DFT results

At the DFT (r2SCAN) level, an O atom (bonded to 3 Ga; 3.66 Å from the defect) at an O vacancy holding one H (charge +1; as H on metal; the missing O was bonded to 1 In, 2 Ga and 1 Zn; nearest metals Ga at 1.8 Å, Zn at 2.1 Å, In at 2.3 Å, Ga at 2.3 Å and Ga at 3.4 Å) in amorphous InGaZnO4 (remark: not checked against measurements; a learned potential made the glass; without the cell's charged background, about 0.2 eV higher per unit of positive charge; with the core hole its sign may differ) shows an O 1s binding energy shift in the initial-state approximation, relative to the O mean in the pristine film of 0.23 eV and an O 1s binding energy shift in the initial-state approximation, relative to the same atom without the defect of -0.22 eV.